DFT results

Formula; Symmetry; Case; Theory; Remark; Result
zinc-blende GeSi; F-43m; interstitial N; r2SCAN meta-GGA; "the spin is unsure; a lower state may be missing"; "number of unpaired electrons per defect of charge +1 0.0; number of unpaired electrons per defect of charge 0 1; number of unpaired electrons per defect of charge -1 0.0; m_loc(N), q = 0, PAW-sphere projection 0.03 μB"
vacuum-separated Hf0.5Zr0.5O2 (101) slab containing 8 cation planes and constructed from the non-centrosymmetric orthorhombic structure (space group Pca2_1); -; c as the polar axis, Hf layers alternating with Zr layers, each surface carrying 4 adsorbed H2O per 37 Å²; LDA on r²SCAN+rVV10 geometries; "not checked against measurements; it may have no barrier to the lower form; some molecules are loosely bound and turn easily; sensitive to the arrangement of H; only metastable"; ΔE_vac (P+ surface minus P− surface) -2.07 eV
silicon-I; -; Ta interstitial (Ta(i)), charge 0, spin 1/2, about C3v symmetry, nucleus: Si with 4 Si at 2.34 to 2.35 Å, 4.53 Å from the atom with the most spin, mean of 3 alike; HSE06 hybrid DFT; "sensitive to the k-mesh; the isotropic part lacks core polarization"; "isotropic ²⁹Si hyperfine parameter A_iso -16.6 MHz; A_dip(²⁹Si) (A∥ = A_iso + 2A_dip) -0.58 MHz"
conversion of MoO2Br2* and H* into MoO2Br* and HBr* over the silicon-terminated (10-11) facet of hexagonal MoSi2; -; -; r²SCAN+rVV10//rev-vdW-DF2; this method puts whole depositions too far uphill; reaction energy E_rxn, non-interacting separate adsorbates 1.31 eV
hydroxylated bixbyite In2O3(111), with 3.4 bridging OH per nm², after replacing 0.6 OH per nm² by Cl; -; reaction OH(surface) + HCl(g) → Cl(surface) + H2O(g), 1.78 nm² cell; RPBE//r²SCAN+rVV10; not checked against measurements; avg. reaction energy, zero to current coverage -0.88 eV
hydroxylated monoclinic HfO2(-111), with 2.3 terminal OH and 2.3 bridging OH per nm²; -; "F atom (in F4HMoO; bonded to Mo; one of 2 alike) of the adsorbed product of the step O-MoF5* + H2O → O-MoF4(OH)* + HF (earlier: MoF6 binds at O-H and loses F as HF), coverage 0.76 per nm²"; r²SCAN ΔSCF on r²SCAN+rVV10 geometries; "its lab check passed, but had no case like this; the product may have lower forms"; fluorine 1s ionisation energy referred to the adsorbate-free surface's vacuum level after calibration against a single measured line 690.41 eV
gaseous RhF2Cl; -; name: chlorodifluororhodium; ωB97M-V//ωB97X-D3(BJ); -; "Cl 3p weight in the hole orbital created by vertical ionization 62 %; Rh 4d weight in the hole orbital created by vertical ionization 37 %; RMS radius of the orbital vacated by vertical ionization 1.5 angstrom"
model SiOCH: methylated a-SiO2, 2.8 Si-CH3 nm⁻², 1.4 OH nm⁻²; -; "reaction [C4H12NSi]* + Ru(tmm)(CO)3 → [C4H12NSi]Ru(tmm)(CO)2* + CO (Ru(tmm)(CO)3 = tricarbonyl(trimethylenemethane)ruthenium) at a full inhibitor layer of bis(dimethylamino)dimethylsilane (bound by SiMe2(NMe2)2 + H* → SiC4H12N* + C2H7N; 0.7 per nm²), lateral cell area 1.45 nm², under 10 Pa of gas"; transition-state theory on HSE06-D3(BJ)//r²SCAN+rVV10; "not checked against measurements; one patch of a glass that a learned potential made; the slab may have a lower form; with estimated vibrations"; "Ea for desorption of the gaseous product (Arrhenius, 250 °C) 0.18 eV; log10 k in s⁻¹ for the product desorption step at 250 °C 12.3"
the gas-phase dissociative ionization e⁻ + CrO2Cl(NH2) → CrO2(NH2) + Cl⁺ + 2 e⁻; -; -; B2GP-PLYP-D3(BJ)//ωB97X-D3(BJ); "not checked against measurements; the double hybrid and the other functionals disagree; spin-contaminated"; thermochemical threshold at 0 K 18.38 eV
initially bare m-ZrO2(-111) after adsorption of 0.8 HBr/nm²; -; simulation cell with a 1.33 nm² cross-section parallel to the surface; r²SCAN+rVV10; -; "average Bader charge, before surface modification, on surface Zr atoms that receive 1 added Br 2.65 e; final-state mean Bader charge of surface zirconium bonded to 1 added Br 2.63 e; average initial length of the Zr–O back bonds left unbroken by the modification, for surface Zr atoms that bond to 1 added Br 2.115 angstrom; mean Zr–O back-bond length after modification, intact back bonds of surface Zr bonded to 1 added Br 2.165 angstrom"
IGZO; No. 10; N-for-O substitution (NO), cation-ordered structure, O site coordinated by 3 In + 1 Zn, average distance 2.12 Å, total magnetic moment 1 μB for q = +4 and 2 μB for q = +3, metastable configuration for q = +3; HSE06 hybrid DFT; "it has rearranged away from the named sites; one charge is never the lowest (negative U); an unsure charge correction; from an extrapolated curve; such barriers missed their lab check, and real ones can be far lower"; "classical electron trapping barrier from configuration-coordinate potential energy curves, defect charge +4 before capture 0.02 eV; Marcus barrier for conduction-band electron capture by the +4 charge state 0.03 eV; Marcus hole-capture barrier, q = +3 0.63 eV"
gaseous Mo(C2H4)⁺; -; sextet, cation of: (ethylene)molybdenum; ωB97X-D3(BJ); -; center-to-ligand Mo-C separation 2.430 angstrom
perovskite SrTiO3; -; (110) film clamped to the lattice of SrMoO3, space group P1; DFT (PBEsol); not checked against measurements; "minimum Γ-point optical phonon wavenumber (20-atom cell, without LO/TO splitting) 35 cm-1; highest zone-centre optical phonon frequency in the 20-atom cell without LO-TO splitting 806 cm-1"
one Pb atom on free-standing pristine monolayer 1H-MoTe2; -; at the transition state for passing through; r²SCAN+rVV10; -; "distance of the atom from the monolayer mid-plane 1.71 angstrom; Bader charge of Pb 0.45 e; m_Hirshfeld(Pb) 0.12 μB; N↑ − N↓ 2 μB; shortest Pb–Te interatomic distance 2.75 angstrom; shortest Pb–Mo interatomic distance 2.84 angstrom"
amorphous In-Ga-Zn oxide (In:Ga:Zn = 2:2:1); -; "O atom (bonded to 2 In and 1 Ga; 2.75 Å from the defect) at interstitial H (charge -1; as H on metal; nearest metals In at 1.7 Å, In at 3.1 Å, In at 3.2 Å, Ga at 3.4 Å and Ga at 3.5 Å)"; r2SCAN meta-GGA; "not checked against measurements; a learned potential made the glass; usually not the lowest form at this charge; includes a lasting rearrangement of the glass; without the cell's charged background, about 0.2 eV higher per unit of positive charge; with the core hole its sign may differ"; "initial-state chemical shift of the O 1s binding energy from its mean in the defect-free film 0.54 eV; change in the atom's initial-state O 1s binding energy on introducing the defect 0.26 eV"
B2 ScRh; -; -; PBEsol + Boltzmann transport with electron-phonon scattering; the same calculation in r2SCAN missed its lab check on Hall coefficients for a constant mean free path; "ordinary RH at 295 K (low-field limit, negative if electron-like) 1.75 ×10⁻¹⁰ m³/C; phonon-limited Hall mobility μH at 295 K 49 cm² V⁻¹ s⁻¹"